Calculated properties

Calculations on a Si atom (in C3H9O5Si; bonded to 3 O, and to O of the surface) of the adsorbed product of the step O-SiMe(OMe)2* + O3 → O-Si(OMe)2(OOOMe)* (earlier: SiMe(OMe)3 binds at O-H and loses OMe as MeOH) on OH-terminated α-cristobalite SiO2(101) bearing 4.9 single Si–OH groups per square nanometer (coverage 0.61 per nm²) with r2SCAN+rVV10 (remark: the product may have lower forms) yield a length of the shortest silicon–oxygen bond of 1.62 Å, a maximum Si–O bond length of 1.65 Å, a silicon–oxygen bond distance to the surface of 1.60 Å and a vertical offset Δz from the highest non-H atom of the pre-adsorption surface of 1.2 Å.

With r2SCAN+rVV10, we obtain for a Si atom (in C4H10O2Si; bonded to 2 O, and to 2 O of the surface) of the adsorbed product of the step O-H* + O-Si(OEt)3* → (O)2Si(OEt)2* + EtOH (earlier: Si(OEt)4 binds at O-H and loses OEt as EtOH) on hydroxylated α-Al2O3(0001) slab carrying 15.3 bridging OH groups per square nanometer of surface (coverage 0.73 per nm²) (remark: the product may have lower forms) a length of the shortest silicon–oxygen bond of 1.64 Å, a maximum Si–O bond length of 1.66 Å, a shortest Si–O_surf bond distance of 1.60 Å, a max. Si-O bond length (adsorbate-substrate) of 1.63 Å and a vertical offset Δz from the highest non-H atom of the pre-adsorption surface of 1.2 Å.